Computed values

When tetragonal TiCu3 [P4/mmm] is calculated with N12-SX, the calculated band-gap energy is 0.00 eV.